DFT results

Crystal, Space group, Case, Theory, Remark, Result
CdHg₃Se₂Te₂, Pm, "(001) plane strained biaxially by -3.6%, remaining dimensions unchanged", DFT (PBEsol), -, E(ε) − E(0) 27.77 meV per atom; average in-plane stress (σxx + σyy)/2 (tensile > 0) -3.627 GPa
ordered Hf₀.₅Zr₀.₅O₂, I4₁/a, uniaxially strained by -0.8% along [001], PET-MAD-S 1.6 (machine-learned potential), -, E(ε) − E(0) 0.633 meV per atom; uniaxial stress (tension positive) -2.364 GPa
Sn₂AsBr, Amm2, uniaxially strained by +3% along [100], rev-vdW-DF2, -, E(ε) − E(0) 2.820 meV per atom; uniaxial stress (tension positive) 1.188 GPa
BaPb₂Zr₃O₉, Amm2, uniaxially strained by +1% along [100], DFT (PBEsol), -, E(ε) − E(0) 0.934 meV per atom; uniaxial stress (tension positive) 2.247 GPa
HgMgSeTe, R3m, shear strain of +2.25% between the [112̄0] and [0001] directions, CHGNet 0.3.0+D3(BJ) (machine-learned potential), doubtful: it relaxed to a cell whose proportions differ from the given one's by over 8%, E(ε) − E(0) -1.322 meV per atom; stress in shear -0.182 GPa
Sn₃Si₄Ge₇, R3m, under biaxial strain of +0.5% in the (0001) plane, DFT (PBE), -, E(ε) − E(0) 0.439 meV per atom; average in-plane stress (σxx + σyy)/2 (tensile > 0) 0.661 GPa
Mg₂ZnCl₆, C2/m, under biaxial strain of +1% in the (100) plane, DFT (LDA), -, E(ε) − E(0) 0.629 meV per atom; average in-plane stress (σxx + σyy)/2 (tensile > 0) 0.555 GPa
Se, P3₁21, under biaxial strain of -1.5% in the (0001) plane, PBE+D3(BJ), -, E(ε) − E(0) 1.112 meV per atom; average in-plane stress (σxx + σyy)/2 (tensile > 0) -0.504 GPa
Li4BaN2, I41/amd, -0.5% biaxial strain in the (110) plane, DFT (PBEsol), -, E(ε) − E(0) 0.282 meV per atom; average in-plane stress (σxx + σyy)/2 (tensile > 0) -0.440 GPa
Sn₅Si₇, Cm, under biaxial strain of +2% in the (001) plane, GFN1-xTB (tight binding), -, E(ε) − E(0) 7.205 meV per atom; average in-plane stress (σxx + σyy)/2 (tensile > 0) 2.239 GPa
TaWCo₆, P6̄m2, "(101̄0) plane strained biaxially by +2%, remaining dimensions unchanged", EAM (force field), -, E(ε) − E(0) 9.273 meV per atom; average in-plane stress (σxx + σyy)/2 (tensile > 0) 5.784 GPa
PbSi₂C₃, P6₃mc, under biaxial strain of -3% in the (112̄0) plane, DFT (PBEsol), -, E(ε) − E(0) 30.21 meV per atom; average in-plane stress (σxx + σyy)/2 (tensile > 0) -12.91 GPa
PbSn₄S₅, I4/mmm, under biaxial strain of +0.8% in the (001) plane, MACE-MPA-0 (machine-learned potential), -, E(ε) − E(0) 1.297 meV per atom; average in-plane stress (σxx + σyy)/2 (tensile > 0) 1.003 GPa
FeNiSi₂, P2₁, uniaxially strained by +2% along [100], DFT (PBE), -, E(ε) − E(0) 3.510 meV per atom; uniaxial stress (tension positive) 5.036 GPa
wurtzite CdSe, P6₃mc, uniaxially strained by +1% along [0001], Stillinger-Weber (force field), -, E(ε) − E(0) 0.755 meV per atom; uniaxial stress (tension positive) 0.852 GPa
NbP, I4₁md, "(110) plane strained biaxially by +1.5%, remaining dimensions unchanged", DFT (PBEsol), -, E(ε) − E(0) 10.08 meV per atom; average in-plane stress (σxx + σyy)/2 (tensile > 0) 6.978 GPa
BN, F-43m, +1% biaxial strain in the (001) plane, GFN1-xTB (tight binding), -, E(ε) − E(0) 3.048 meV per atom; average in-plane stress (σxx + σyy)/2 (tensile > 0) 8.167 GPa
CoPtGeSi, Pm, under biaxial strain of -1.5% in the (001) plane, PET-OMat-S (machine-learned potential), -, E(ε) − E(0) 5.665 meV per atom; average in-plane stress (σxx + σyy)/2 (tensile > 0) -4.254 GPa
BaSrTi₂O₆, P4mm, under biaxial strain of -1% in the (110) plane, rigid-ion Morse (force field), doubtful, E(ε) − E(0) 2.787 meV per atom; average in-plane stress (σxx + σyy)/2 (tensile > 0) -3.637 GPa
ordered Sc₀.₆In₀.₄N, I4/mmm, under biaxial strain of -3% in the (001) plane, revTPSS, -, E(ε) − E(0) 32.21 meV per atom; average in-plane stress (σxx + σyy)/2 (tensile > 0) -14.46 GPa
SnWO₅, Amm2, under biaxial strain of +2% in the (010) plane, DFT (r2SCAN), -, E(ε) − E(0) 14.63 meV per atom; average in-plane stress (σxx + σyy)/2 (tensile > 0) 8.131 GPa
sudburyite (PdSb), -, under biaxial strain of +3% in the (101̄0) plane, DFT (PBE), doubtful, E(ε) − E(0) 12.21 meV per atom
Al₃V₃N₈, P6̄, shear strain of +0.75% between the [11̄00] and [0001] directions, PET-OMat-S (machine-learned potential), -, E(ε) − E(0) 0.095 meV per atom; stress in shear 0.317 GPa
Ga2NP, P3m1, "+3% biaxial strain in the (0001) plane, other dimensions held", WC, doubtful: it includes the strain energy of another functional's geometry, E(ε) − E(0) 30.59 meV per atom
In4Se3S, Pm-3m, "+3% uniaxial strain along [111], other dimensions held", DFT (PBEsol), doubtful, E(ε) − E(0) 4.697 meV per atom
orthorhombic tridymite (SiO₂), C222₁, "under uniaxial strain of -4.5% in the [010] direction, other dimensions fixed", DFT (PBE), -, E(ε) − E(0) 8.238 meV per atom; uniaxial stress (tension positive) -3.430 GPa
Pb₂ZrTiO₆, Pmm2, under biaxial strain of -1% in the (001) plane, MACE-MPA-0 (machine-learned potential), doubtful: it relaxed to a cell whose proportions differ from the given one's by over 8%, E(ε) − E(0) 0.462 meV per atom; average in-plane stress (σxx + σyy)/2 (tensile > 0) -0.490 GPa
zinc-blende CdS, F-43m, -3% uniaxial strain along [001], DFT (r2SCAN), -, E(ε) − E(0) 1.876 meV per atom; uniaxial stress (tension positive) -0.693 GPa
Li₁₆Ta₂N₈O, R3̄, "(0001) plane strained biaxially by +1.5%, remaining dimensions unchanged", MACE-MPA-0 (machine-learned potential), -, E(ε) − E(0) 2.761 meV per atom; average in-plane stress (σxx + σyy)/2 (tensile > 0) 2.845 GPa
WO₃, Cmcm, under biaxial strain of +1.6% in the (010) plane, PET-OMAD-S (machine-learned potential), -, E(ε) − E(0) 7.112 meV per atom; average in-plane stress (σxx + σyy)/2 (tensile > 0) 5.080 GPa
cubic BAs, F4̄3m, "(001) plane strained biaxially by -2.4%, remaining dimensions unchanged", DFT (PBE), -, E(ε) − E(0) 17.82 meV per atom; average in-plane stress (σxx + σyy)/2 (tensile > 0) -8.849 GPa
Na2LiAlH6, Fm-3m, +1% uniaxial strain along [110], DFT (PBEsol), -, E(ε) − E(0) 0.162 meV per atom; uniaxial stress (tension positive) 0.701 GPa